DFT results

## H_i in the interface region of Al2O3 on In-terminated InAs(001), 1.0 Å into the InAs from interface 2, the lower cation-terminated (001) face of InAs against Al2O3, bonded to 1 O at charge +1, bonded to 1 In at charge -1
HISS results
remark: one site in one model; shallow levels aren't counted
charge state stable throughout the band gap of InAs: 1 e